Task: estimate the r2SCAN+rVV10 result for MeCpPtMe3/Ni(111) (clean surface) (molecular adsorption, coverage 1.20 nm⁻²) (remark: partly dissociated, with a bond stretched by over 18%).
Answer: shortest Pt(adsorbate)-Ni(surface) bond length 2.45 Å, shortest C(adsorbate)-Ni(surface) bond length 1.96 Å, shortest H(adsorbate)-Ni(surface) bond length 1.82 Å, largest change in platinum-carbon bond length on adsorption 2.095 Å, maximum adsorption-induced C–C bond length change 0.082 Å and largest change in carbon-hydrogen bond length on adsorption 0.062 Å